Calculated properties

1. LaAs2 (space group P21/c), (010) surface, 3.4 Å film: DFT-r2SCAN calculated E_g 0.00 eV
2. Au2Ag (space group Pnma), neutral Ag-on-Au antisite (AgAu) (site 2 of 2), 24-atom supercell, Au-rich conditions: DFT-r2SCAN defect formation enthalpy ΔH_f 0.14 eV
3. Pt3In2 (space group P63/mmc), substitutional Sn impurity at the In site (SnIn) (site 1 of 3), 1-in-16 replacement: DFT-r2SCAN D(E) averaged from about 0.4 eV below to about 0.4 eV above E_F 0.210 states/eV per atom
4. Zn4S3Te (space group P-4m2), neutral O interstitial, 32-atom cell, from the pure elements: DFT-HSE06 (remark: doubtful: it includes the strain energy of another functional's geometry) defect formation enthalpy ΔH_f -0.03 eV
5. (111) UGe3 surface (space group Pm-3m), 7.2 Å thick film: DFT-r2SCAN average nearest-neighbour interatomic distance 2.848 angstrom, slab thickness between the outermost nuclei 4.994 angstrom, minimum atomic pair distance r_min 2.828 angstrom
6. VRuRhZn (space group F-43m): DFT-r2SCAN a 5.961 angstrom
7. (100) Au9Sn surface (space group C2/m), 9.3 Å thick film: DFT-PBEsol calculated E_g 0.00 eV
8. P (space group P-3m1), free-standing 2D crystal, 3-layer: r2SCAN+D3(BJ) valence band maximum below the vacuum level 5.56 eV
9. (001) Zr6Ru5Pd surface (space group Immm), 13.8 Å thick film: vdW-DF3-opt2 D(E) averaged from about 0.2 eV below to about 0.2 eV above E_F 0.668 states/eV per atom
10. Magnéli phase Ti6O11 (space group P-1), substitutional F impurity at the O site (FO) (site 1 of 11), 1-in-22 replacement: DFT-HSE06 (remark: doubtful: it includes the strain energy of another functional's geometry) substitution energy E_sub 0.21 eV
11. (100) CaAl4 surface (space group I4/mmm), 8.6 Å thick film: PBEsol+D4 (remark: doubtful) D(E) averaged from about 0.2 eV below to about 0.2 eV above E_F 0.368 states/eV per atom
12. AgInSn (space group F-43m), substitutional Cd impurity at the In site (CdIn), 1-in-8 replacement: DFT-PBEsol substitution energy E_sub 0.08 eV